Relaxed structures from a DFT study of interstitial Zn near the interface of amorphous Al2O3 on amorphous InGa3Zn2O8

They can include metastable forms and reference structures, such as a clean host or a free molecule. Learned potentials proposed many of the starting structures, and made any amorphous part.

A periodic cell (Al52Ga30In10O158Zn21, charge +2), relaxed in HSE06:
271
Lattice="11 0 0 0 11 0 0 0 25.3497" pbc="T T T"
Ga 8.357 3.848 0.243
O 7.839 9.367 0.213
O 0.244 9.9 0.236
In 2.543 3.911 0.381
Zn 3.603 0.722 0.647
Zn 7.406 0.27 0.652
Ga 5.569 5.237 0.948
O 5.795 7.182 0.908
Ga 9.555 9.091 0.896
Ga 3.264 7.305 1.017
O 3.702 5.485 1.112
O 5.79 3.165 1.204
In 10.903 6.167 1.202
O 1.417 7.72 1.204
O 8.904 5.404 1.26
O 9.02 2.812 1.641
Zn 10.97 2.872 1.624
O 0.363 0.969 1.696
O 2.943 2.328 1.672
O 3.289 10.171 1.736
Zn 1.433 9.872 1.815
O 6.299 0.356 2.243
O 8.97 10.504 2.161
O 9.836 7.785 2.288
O 0.71 4.491 2.364
Ga 6.085 2.109 2.631
O 3.865 7.828 2.719
O 6.011 5.453 2.809
Zn 8.259 6.409 2.803
Ga 10.265 0.416 3.075
Ga 5.591 7.273 3.127
Zn 8.741 3.692 3.297
O 7.251 7.962 3.266
Ga 2.834 2.015 3.447
Ga 3.836 9.887 3.442
In 7.295 9.98 3.495
O 0.398 9.902 3.556
Ga 10.757 8.175 3.831
O 4.656 2.525 3.859
Zn 4.787 4.567 3.933
O 7.303 2.498 3.969
O 0.893 6.72 3.989
Ga 1.294 4.785 4.074
O 2.873 0.368 4.151
O 10.01 1.82 4.274
Zn 2.81 7.123 4.315
O 5.396 9.779 4.392
O 8.73 5.219 4.484
O 1.756 2.927 4.601
O 3.086 5.17 4.677
O 5.018 7.202 5.03
O 2.913 8.921 5.02
O 8.603 10.661 5.001
Zn 1.589 10.364 5.107
Ga 8.306 1.498 5.197
O 9.954 8.037 5.466
Ga 5.432 2.388 5.567
Zn 10.132 6.114 5.597
O 5.841 4.198 5.672
Zn 10.762 2.825 5.848
O 0.49 4.683 5.833
Ga 4.593 8.83 5.911
O 6.645 1.145 6.131
In 7.705 4.727 6.424
Zn 4.839 5.922 6.375
O 8.802 2.763 6.533
In 2.481 3.827 6.507
In 9.171 9.541 6.713
O 0.603 10.232 6.717
O 4.02 2.361 6.759
O 4.557 10.388 6.994
O 7.167 9.148 7.303
Ga 6.322 10.762 7.341
O 0.974 2.452 7.476
O 9.304 5.592 7.453
O 6.361 6.039 7.609
O 1.498 6.966 7.595
O 3.717 5.043 7.711
Zn 1.511 0.568 7.792
O 4.291 8.007 7.757
Ga 0.945 8.689 7.756
Zn 0.011 5.998 8.119
O 8.983 0.168 8.163
O 10.173 8.555 8.348
Ga 4.477 1.849 8.459
In 8.087 2.087 8.505
O 6.151 1.068 8.712
O 7.092 3.916 8.699
Ga 3.906 9.726 8.675
Ga 5.387 4.776 8.832
Zn 3.088 6.7 8.78
In 6.25 7.784 8.799
O 3.18 0.667 8.89
O 2.077 9.457 8.928
Ga 0.365 2.726 9.253
Zn 8.622 5.098 9.312
O 9.629 3.236 9.547
O 4.526 3.243 9.652
O 5.509 9.6 9.677
O 0.287 0.874 9.752
O 1.628 3.949 9.825
O 4.916 6.235 9.92
O 7.934 7.017 9.923
Ga 9.575 7.852 9.93
Ga 9.624 10.968 9.904
O 10.46 6.214 10.044
Zn 1.981 0.037 10.382
Zn 6.28 0.191 10.594
O 8.226 1.028 10.59
Ga 3.112 3.297 10.823
O 2.36 6.88 10.769
O 9.799 9.414 10.959
In 0.901 5.362 11.299
O 3.032 9.794 11.355
O 2.446 1.727 11.511
In 9.19 2.61 11.723
Ga 4.274 6.411 11.705
Zn 7.677 6.313 11.837
O 3.498 4.649 12.031
Ga 2.221 8.335 12.006
O 5.32 1.033 12.055
O 0.002 3.571 12.083
O 8.188 4.481 12.091
O 5.949 7.027 12.318
Zn 3.714 0.133 12.584
O 10.303 1.041 12.793
Ga 1.087 1.503 12.808
O 8.415 7.885 12.903
Ga 9.825 9.079 12.873
O 0.596 8.302 12.982
O 3.462 7.476 13.077
O 0.678 5.653 13.337
Ga 6.193 1.873 13.404
O 1.982 0.02 13.513
Ga 6.648 8.288 13.523
O 8.04 2.118 13.587
O 6.004 3.688 13.633
Al 7.833 4.105 13.811
Zn 4.133 4.165 13.772
O 6.521 10.078 13.775
Al 0.169 4.06 13.893
O 1.379 2.768 14.035
Al 0.72 7.074 14.319
O 9.709 10.023 14.437
Ga 9.447 0.943 14.579
O 9.524 4.021 14.575
O 7.501 5.636 14.749
Al 3.747 7.51 14.899
O 4.21 5.711 15.037
O 5.523 1.387 15.109
O 5.778 7.625 15.092
O 3.404 9.323 15.119
Al 2.039 10.479 15.168
O 2.092 6.822 15.33
O 10.318 7.299 15.314
Al 6.472 10.864 15.325
O 3.316 3.442 15.509
Al 5.893 5.8 15.619
Al 8.759 6.512 15.742
Al 1.509 2.516 15.817
O 0.838 4.298 15.824
O 8.072 0.393 15.897
O 10.556 1.915 15.853
Al 2.547 5.132 15.868
Al 9.97 9.008 15.965
O 0.704 9.66 16.034
O 2.33 0.964 16.051
O 8.288 8.241 16.09
Al 4.816 2.715 16.173
Al 9.842 3.567 16.375
O 5.868 4.135 16.46
O 5.77 9.815 16.526
Al 6.627 8.23 16.739
Al 4.107 9.373 16.762
O 9.036 5.186 16.914
O 8.157 2.878 16.959
O 4.088 7.65 17.001
O 6.753 6.386 17.155
Al 7.376 4.425 17.363
Al 8.047 1.218 17.473
O 2.638 5.298 17.611
O 4.39 1.961 17.666
O 2.947 10.21 17.657
O 1.623 2.585 17.76
Al 1.197 9.634 17.77
Al 2.763 1.041 17.918
Al 2.922 6.975 18.145
O 10.264 9.133 18.088
O 10.408 3.484 18.184
O 1.471 7.969 18.232
O 6.62 0.632 18.33
Al 1.279 4.34 18.37
O 9.451 0.826 18.472
Al 0.01 1.817 18.536
O 6.917 8.543 18.465
O 0.984 0.227 18.578
O 0.21 5.735 18.606
Al 7.334 6.843 18.928
Al 9.549 5.071 18.95
Al 10.835 7.446 18.952
O 7.587 4.801 19.079
O 9.081 6.876 19.062
Al 5.222 1.576 19.213
Al 9.543 10.26 19.335
Al 6.466 10.081 19.378
O 3.486 0.955 19.669
O 4.816 9.371 19.66
O 3.545 6.806 19.768
O 6.031 2.94 20.139
O 1.987 4.248 20.078
O 6.052 6.462 20.1
O 0.572 1.909 20.243
O 8.048 10.079 20.219
Al 1.083 0.158 20.468
Al 6.231 4.724 20.534
O 5.808 0.487 20.624
Al 4.992 7.849 20.642
O 2.208 9.75 20.606
O 9.857 4.707 20.672
O 0.266 7.511 20.671
Al 3.877 10.498 20.672
Al 3.027 5.513 20.827
O 10.535 10.332 20.755
Al 1.398 3.036 21.248
O 4.459 4.646 21.437
Al 6.652 1.847 21.478
Al 0.121 5.835 21.512
Al 1.811 8.149 21.529
O 6.314 8.604 21.646
O 1.868 6.252 21.92
O 3.677 8.148 21.908
Al 7.69 9.575 21.884
O 8.326 2.359 21.985
O 7.26 4.893 22.044
Al 8.954 4.235 22.155
O 1.093 0.406 22.267
O 2.775 2.447 22.253
O 0.492 3.984 22.387
O 4.011 10.924 22.488
Al 10.71 10.176 22.566
Al 4.218 3.387 22.66
O 9.182 9.06 22.699
O 9.864 6.031 22.754
O 7.193 0.087 22.866
O 5.707 2.457 22.852
Al 2.57 0.816 23.028
O 0.891 8.827 23.029
Al 8.513 1.349 23.452
Al 6.654 5.76 23.469
Al 9.317 7.476 23.514
Al 4.264 7.911 23.521
Al 5.468 10.775 23.522
O 5.098 6.417 23.631
O 10.024 0.483 23.845
O 9.319 3.804 23.963
O 7.665 7.104 24.036
Al 0.082 3.979 24.055
O 5.429 9.131 24.197
O 4.11 3.465 24.423
O 2.156 0.557 24.686
O 2.916 8.015 24.666
Al 5.778 2.596 24.762
O 6.703 4.562 24.842
Al 1.08 8.391 24.771
O 5.228 0.842 24.919
O 7.602 1.924 24.875
O 0.562 2.6 25.046
O 0.964 5.151 25.023
O 10.31 7.692 24.972
Al 6.647 8.159 25.068
Al 0.426 0.762 25.154

A periodic cell (Al104Ga60In20O316Zn41, charge +2), relaxed in HSE06:
541
Lattice="11 11 0 -11 11 0 0 0 25.3497" pbc="T T T"
Ga -2.635 3.912 0.222
O -3.149 9.35 0.233
O 7.854 9.373 0.212
Ga -2.639 14.909 0.244
O 0.265 20.908 0.247
O 0.275 9.892 0.279
In 2.538 3.909 0.386
In 2.532 14.891 0.395
Zn -7.397 11.701 0.649
O -5.395 7.199 0.743
Zn -3.504 11.281 0.68
Zn 7.472 11.294 0.672
Zn 3.586 11.688 0.667
O 5.65 7.197 0.761
Ga -1.425 9.071 0.927
Ga -5.441 16.244 0.946
Ga 5.533 16.238 0.944
Ga -1.426 20.103 0.89
Ga 3.419 7.325 0.982
Ga 3.417 18.331 0.982
O 3.702 5.465 1.127
O 3.674 16.465 1.123
O -2.06 5.467 1.151
In -0.037 6.181 1.229
O 1.503 7.707 1.178
O -5.195 14.183 1.2
O 5.783 14.176 1.203
O -2.067 16.463 1.224
In -0.042 17.192 1.211
O 1.494 18.728 1.186
O -2.006 2.837 1.601
Zn -0.056 2.898 1.621
O -2.016 13.865 1.644
O 0.355 1.002 1.698
O -7.694 10.142 1.732
O 0.343 11.986 1.732
O -8.031 13.312 1.654
O 2.955 13.311 1.685
Zn -0.066 13.871 1.654
Zn -9.542 9.77 1.824
O 3.277 10.144 1.76
Zn 1.441 9.684 1.882
O -2.02 10.517 2.148
O 8.979 10.534 2.151
O 6.28 11.345 2.208
O -4.695 11.36 2.22
O 0.745 4.486 2.344
O -1.13 7.779 2.333
O -1.136 18.812 2.281
O 0.71 15.49 2.362
Ga -4.911 13.109 2.619
Ga 6.049 13.092 2.617
O 3.919 7.824 2.74
O -5.022 5.505 2.782
Zn -2.704 6.385 2.777
O -7.104 7.82 2.759
O -4.981 16.503 2.796
Zn -2.722 17.432 2.778
O -3.756 7.974 3.127
O 7.25 8.001 3.147
Ga -0.708 11.368 3.118
Ga 10.285 11.43 3.083
Zn -2.298 3.639 3.286
Ga -5.406 7.284 3.291
Ga 5.605 7.292 3.275
Zn -2.289 14.714 3.315
Ga -7.15 9.87 3.445
Ga -8.167 13.016 3.43
Ga 3.853 9.895 3.463
In -3.707 9.98 3.469
In 7.298 10.011 3.49
Ga 2.836 13.01 3.464
O 0.376 9.828 3.591
O 0.412 20.91 3.556
O -6.339 13.529 3.84
O 0.958 6.721 3.916
O 4.656 13.539 3.865
Zn -6.223 15.565 3.891
Zn 4.786 15.57 3.917
Ga -0.258 19.196 3.851
Ga -0.284 8.068 3.959
O 7.274 13.424 3.963
O -3.696 13.495 3.958
O 0.874 17.734 3.964
Ga 1.27 4.815 4.08
O -8.104 11.362 4.139
Ga 1.295 15.791 4.068
O 2.869 11.363 4.165
O -0.997 1.836 4.277
O -2.298 5.208 4.312
Zn 2.813 7.137 4.287
O -0.985 12.805 4.288
Zn 2.775 18.135 4.304
O -5.587 9.73 4.383
O 5.42 9.776 4.403
O -2.303 16.255 4.47
O 1.772 2.945 4.564
O 1.768 13.944 4.608
O 3.116 5.2 4.679
O 3.088 16.203 4.655
O -8.07 8.911 5.035
O 2.952 8.92 5.017
O -2.392 10.652 4.965
O 8.617 10.661 4.996
O -5.904 7.195 5.125
O 5.108 7.229 5.109
Zn 1.587 10.326 5.114
Zn -9.386 10.375 5.114
Ga -2.698 12.495 5.196
Ga 8.316 12.499 5.225
O -1.083 19.04 5.465
O -0.933 8.017 5.649
Ga -5.577 13.401 5.558
Ga 5.506 13.435 5.559
O -5.17 15.212 5.645
O 5.92 15.243 5.626
Zn -0.894 17.117 5.597
O 0.552 4.677 5.838
Zn -0.258 13.842 5.848
O 0.466 15.699 5.801
Zn -0.289 2.897 5.877
Ga -6.397 8.828 5.952
Ga 4.602 8.845 5.955
O -4.372 12.14 6.097
In -3.169 4.951 6.216
O 6.664 12.149 6.161
Zn 4.777 5.889 6.372
In -3.329 15.75 6.441
Zn 4.85 16.851 6.415
O -2.22 2.818 6.52
In 2.449 3.826 6.511
O -2.223 13.792 6.516
In 2.478 14.842 6.51
Zn -0.226 6.324 6.599
In -1.869 9.549 6.708
In 9.154 9.558 6.726
O 0.616 10.309 6.729
O 4.065 13.404 6.735
O 0.584 21.219 6.694
O -6.981 13.394 6.758
O -6.457 10.413 6.987
O 4.568 10.404 7.017
O -3.885 9.154 7.237
O 7.154 9.155 7.323
Ga -4.687 10.789 7.349
Ga 6.332 10.783 7.393
O -1.716 16.609 7.449
O 0.972 2.428 7.461
O -1.783 5.69 7.47
O 1.34 7.066 7.502
O 0.964 13.501 7.469
O -4.685 17.048 7.604
O 1.481 17.97 7.602
O 3.655 5.072 7.735
O -4.656 5.994 7.656
O 3.676 16.042 7.72
O -6.73 8.031 7.779
O 4.24 8.015 7.781
Ga 0.874 8.763 7.802
Zn -9.523 11.546 7.811
Zn 1.534 11.628 7.764
Ga 0.934 19.691 7.754
O -2.105 11.217 8.093
Zn -0.013 17.019 8.13
O 8.946 11.21 8.158
O -0.84 19.568 8.349
Ga 4.471 12.886 8.445
O -0.866 8.854 8.5
Ga -6.541 12.875 8.46
In -2.928 13.122 8.51
In 8.069 13.183 8.499
Zn 2.884 6.717 8.689
Ga 3.887 9.738 8.688
Ga -7.106 9.759 8.676
O -4.864 12.109 8.698
O 6.147 12.121 8.726
O -3.922 14.948 8.697
In -4.765 7.804 8.777
In 6.202 7.786 8.815
Ga -5.648 15.809 8.847
Zn 3.087 17.675 8.787
O -8.944 9.5 8.904
O -7.829 11.691 8.898
O 3.169 11.704 8.877
Ga 5.492 15.791 8.939
O 2.068 9.468 8.962
O -3.843 3.962 9.054
Ga 0.397 2.737 9.231
Zn -2.173 5.127 9.255
Ga 0.348 13.733 9.251
Zn -2.396 16.119 9.322
O -1.382 14.261 9.545
O -1.326 3.196 9.552
O -5.496 9.65 9.65
O 0.293 0.866 9.738
O 5.505 9.64 9.671
O 0.259 11.877 9.709
O -6.481 14.265 9.656
O 4.505 14.267 9.651
Ga -1.381 10.897 9.8
O 1.605 14.956 9.836
O 1.642 3.938 9.856
O -6.132 6.255 9.944
O 4.953 6.257 9.947
Ga -1.452 7.875 9.941
Ga 9.607 11.007 9.895
O -3.09 18.04 9.927
Ga -1.453 18.878 9.933
O -3.157 7.217 9.953
O -0.583 17.226 10.046
O -0.788 6.231 10.312
Zn -9.028 11.049 10.392
Zn 1.952 11.039 10.363
Zn -4.699 11.206 10.581
Zn 6.288 11.234 10.593
O -2.756 12.013 10.551
O 8.215 12.036 10.613
O 2.319 6.872 10.723
Ga 3.111 3.315 10.842
Ga 3.096 14.311 10.82
O 2.295 17.885 10.763
O -1.219 9.45 11.007
O -1.21 20.439 10.953
In 0.812 5.383 11.233
O -7.979 9.794 11.349
In 0.866 16.374 11.295
O 3.011 9.804 11.358
O -8.535 12.732 11.533
O 2.43 12.732 11.5
In -1.83 2.64 11.706
Ga 4.291 6.409 11.699
In -1.812 13.581 11.709
Ga 4.313 17.397 11.737
Zn -3.255 6.313 11.761
Zn -3.325 17.312 11.836
O 3.554 4.652 12.038
Ga 2.206 8.319 11.962
O 3.497 15.649 12.044
Ga 2.218 19.325 11.991
O 0.003 3.555 12.086
O -2.811 4.478 12.143
O -5.666 12.028 12.057
O 5.319 12.038 12.075
O -0.016 14.578 12.082
O -2.813 15.476 12.088
O 5.961 7.03 12.345
O -5.013 6.954 12.364
Zn -7.296 11.149 12.565
Zn 3.708 11.134 12.573
O -0.704 1.048 12.796
Ga 1.077 1.522 12.805
O -0.687 12.061 12.821
Ga 1.096 12.506 12.816
Ga -1.178 9.073 12.867
O -2.569 18.891 12.903
Ga -1.169 20.101 12.863
O 3.458 7.478 13.048
O -2.559 7.845 12.958
O 0.609 8.309 12.984
O 0.598 19.314 12.988
O 3.476 18.482 13.067
O 0.722 5.641 13.316
O 0.654 16.659 13.34
Ga -4.803 12.869 13.407
Ga 6.199 12.868 13.424
Ga -4.322 8.248 13.53
Ga 6.669 8.295 13.53
O -9.022 11.033 13.513
O 1.993 11.035 13.528
O -2.957 13.111 13.581
O 8.044 13.121 13.621
O -4.985 14.682 13.658
O 5.999 14.678 13.675
Al -3.167 4.105 13.837
Zn 4.142 4.166 13.777
O -4.465 10.043 13.78
O 6.54 10.082 13.792
Al -3.161 15.101 13.807
Zn 4.132 15.158 13.778
Al 0.173 4.067 13.867
Al 0.159 15.059 13.881
O 1.378 2.776 14.046
O 1.383 13.784 14.036
Al 0.738 7.064 14.293
Al 0.713 18.081 14.318
O -1.283 10.019 14.438
O 9.708 10.03 14.437
O -1.458 4.045 14.592
Ga -1.543 11.938 14.583
Ga 9.448 11.955 14.577
O -1.477 15.013 14.58
O -3.489 16.637 14.75
O -3.5 5.616 14.796
Al -7.249 7.512 14.894
Al 3.752 7.513 14.871
O 4.219 5.718 15.034
O 4.207 16.711 15.043
O -5.215 7.617 15.109
O 5.784 7.629 15.095
O -7.593 9.324 15.12
O 3.409 9.318 15.121
O -5.47 12.375 15.111
O 5.529 12.382 15.131
Al -8.956 10.485 15.163
Al 2.045 10.477 15.176
O 2.104 6.826 15.323
O -0.657 7.289 15.307
Al -4.52 10.848 15.317
Al 6.484 10.866 15.342
O 2.092 17.823 15.319
O -0.68 18.305 15.327
O 3.328 3.445 15.511
O 3.315 14.441 15.52
Al -5.113 5.799 15.64
Al -5.099 16.802 15.616
Al -2.212 6.499 15.727
Al -2.241 17.518 15.749
Al 1.511 2.521 15.821
Al 1.513 13.52 15.818
O 0.836 15.299 15.838
O -0.438 1.92 15.865
O 0.852 4.302 15.854
Al 2.555 5.138 15.867
Al -1.014 8.995 15.944
O -2.925 11.391 15.895
O 8.083 11.391 15.913
O -0.435 12.914 15.865
Al 2.546 16.135 15.867
O 0.707 9.66 16.044
Al -1.031 20.018 15.96
O 0.706 20.668 16.034
O -2.69 8.222 16.104
O -8.663 11.968 16.053
O 2.33 11.966 16.057
O -2.713 19.248 16.094
Al -6.173 13.712 16.17
Al 4.819 13.715 16.182
Al -1.142 3.579 16.379
Al -1.15 14.568 16.375
O -5.22 9.807 16.529
O 5.771 9.816 16.535
O -5.126 15.137 16.464
O 5.859 15.137 16.49
Al -4.356 8.224 16.746
Al 6.623 8.23 16.743
Al -6.886 9.372 16.764
Al 4.109 9.368 16.766
O -1.951 5.198 16.932
O -1.958 16.186 16.914
O -2.836 2.89 16.958
O -6.919 7.65 17.002
O 4.107 7.65 17.015
O -2.837 13.875 16.962
O -4.257 6.384 17.182
O -4.236 17.386 17.154
Al -3.618 4.437 17.366
Al -3.617 15.423 17.361
Al -2.951 12.213 17.472
Al 8.051 12.23 17.479
O 2.651 5.303 17.611
O 2.636 16.301 17.611
O -8.049 10.213 17.654
O 2.945 10.21 17.653
O -6.597 12.961 17.666
O 4.388 12.958 17.672
O 1.634 2.586 17.766
Al 1.198 9.632 17.781
O 1.626 13.587 17.766
Al 1.201 20.641 17.768
Al -8.226 12.045 17.917
Al 2.763 12.041 17.922
Al 2.933 6.977 18.147
O -0.719 9.13 18.114
Al 2.918 17.977 18.143
O -0.733 20.141 18.092
O -0.581 3.492 18.19
O 1.483 7.968 18.242
O -0.588 14.489 18.188
O 1.472 18.975 18.231
O -4.372 11.624 18.334
O 6.626 11.634 18.333
Al 1.281 4.348 18.356
Al 1.273 15.343 18.363
Al 0.019 1.825 18.533
O -4.072 8.543 18.474
O 6.919 8.539 18.471
O -1.543 11.828 18.471
O 9.457 11.842 18.477
Al 0.013 12.82 18.532
O 0.216 5.744 18.607
O -10.015 11.233 18.578
O 0.985 11.231 18.582
O 0.211 16.745 18.596
Al -3.661 6.842 18.938
Al -1.447 16.075 18.948
Al -3.661 17.841 18.929
Al -0.165 18.454 18.949
Al -1.444 5.078 18.955
Al -0.16 7.451 18.965
O -3.402 4.796 19.087
O -1.915 6.879 19.084
O -3.402 15.8 19.076
O -1.915 17.88 19.062
Al -5.764 12.568 19.214
Al 5.224 12.568 19.215
Al -1.445 10.266 19.342
Al 9.552 10.275 19.334
Al -4.528 10.072 19.395
Al 6.466 10.075 19.386
O -6.191 9.372 19.638
O 4.806 9.373 19.637
O -7.504 11.953 19.667
O 3.484 11.951 19.673
O 3.558 6.803 19.768
O 3.544 17.805 19.765
O 1.989 4.255 20.071
O -4.952 6.452 20.097
O 6.056 6.452 20.094
O -4.94 13.927 20.136
O 6.045 13.925 20.137
O 1.969 15.256 20.08
O 0.576 1.918 20.243
O -2.938 10.093 20.221
O 8.058 10.096 20.212
O 0.566 12.915 20.244
Al -9.919 11.168 20.468
Al 1.08 11.167 20.474
Al -4.761 15.714 20.531
Al 6.231 15.712 20.527
Al -6.006 7.848 20.623
Al 4.997 7.849 20.62
O -8.805 9.759 20.591
O 2.193 9.755 20.597
O -5.183 11.48 20.627
O 5.805 11.475 20.623
O -1.133 4.714 20.679
O 0.27 7.511 20.684
Al -7.129 10.487 20.666
Al 3.868 10.484 20.672
O -1.131 15.716 20.669
O 0.27 18.517 20.668
Al 3.038 5.509 20.823
O -0.466 10.34 20.771
Al 3.028 16.509 20.822
O -0.466 21.343 20.761
Al 1.408 3.045 21.244
Al 1.387 14.042 21.252
O 4.465 4.618 21.405
O 4.452 15.615 21.401
Al 0.132 5.837 21.53
Al 1.815 8.159 21.53
Al -4.326 12.835 21.48
Al 6.657 12.829 21.48
Al 0.125 16.846 21.514
Al 1.813 19.161 21.521
O -4.668 8.618 21.592
O 6.335 8.616 21.593
O 1.89 6.263 21.919
O -7.323 8.193 21.875
O 3.683 8.198 21.877
Al -3.295 9.579 21.881
Al 7.698 9.591 21.876
O 1.876 17.26 21.918
O -3.735 4.888 22.036
O -2.653 13.359 21.991
O 8.332 13.359 21.97
O -3.723 15.888 22.037
Al -2.05 4.223 22.142
Al -2.028 15.236 22.155
O -9.904 11.417 22.266
O 1.093 11.417 22.27
O -8.219 13.454 22.252
O 2.764 13.459 22.261
O 0.514 4.001 22.385
O 0.476 14.981 22.396
O -6.992 10.936 22.476
O 4.002 10.941 22.481
Al -0.283 10.181 22.584
Al -0.285 21.189 22.573
O -1.812 9.058 22.712
Al -6.77 14.388 22.657
Al 4.217 14.39 22.657
O -1.137 17.046 22.749
O -1.815 20.072 22.704
O -1.123 6.035 22.777
O 7.195 11.112 22.845
O -5.281 13.454 22.848
O 5.703 13.452 22.847
O -3.795 11.1 22.853
O 0.905 8.836 23.037
Al -8.428 11.825 23.028
Al 2.566 11.827 23.037
O 0.9 19.839 23.024
Al -4.352 5.771 23.447
Al -4.339 16.775 23.447
O -5.917 6.408 23.465
O 5.097 6.416 23.48
Al -1.676 7.478 23.543
Al -6.718 7.922 23.478
Al 4.289 7.927 23.478
Al -5.528 10.806 23.505
Al 5.465 10.814 23.511
Al -2.472 12.353 23.463
Al 8.525 12.376 23.455
Al -1.673 18.488 23.522
O -1.679 3.773 23.937
O -0.969 11.475 23.873
O 10.028 11.492 23.855
O -3.346 7.114 24.034
O -1.679 14.811 23.969
O -3.333 18.12 24.033
Al 0.086 3.993 24.051
O -5.546 9.149 24.139
O 5.458 9.155 24.142
Al 0.085 14.967 24.071
O -6.878 14.48 24.418
O 4.109 14.479 24.419
O 2.961 8.03 24.64
O 2.949 19.026 24.635
O -8.842 11.559 24.682
O 2.154 11.558 24.692
O -4.31 4.586 24.835
Al 1.122 8.393 24.776
Al -5.221 13.592 24.765
Al 5.767 13.594 24.766
O -4.293 15.595 24.838
Al 1.12 19.395 24.764
O -5.793 11.854 24.904
O 5.191 11.856 24.912
O -3.397 12.915 24.877
O 7.584 12.92 24.865
O 0.57 2.612 25.041
O 0.974 5.161 25.01
O -0.666 7.707 24.989
Al 6.647 8.191 25.048
O 0.967 16.147 25.02
O -0.661 18.705 24.968
Al -4.363 8.185 25.054
O 0.561 13.594 25.072
Al 0.439 0.772 25.176
Al 0.44 11.746 25.214
